Compound	Case	Method	Remark	Core-level Au 4f7/2 binding energy (from the Fermi level, calibrated to one measured line) [eV]	Core-level Au 4f7/2 binding-energy shift (relative to the substrate's own line) [eV]
bare Au(111)	surface Au atom (bonded to 9 Au, and to Si of the adsorbate; 0.2 Å above the adsorbate-free surface's top heavy atom) beside the adsorbed product of the step SiMe3(NMe2) → SiMe3* + NMe2*, coverage 0.86 per nm²	RPBE ΔSCF on r2SCAN+rVV10 geometries	its lab check passed, but had no case like this; the real surface's full reconstruction is left out; the product may have lower forms	84.18	0.24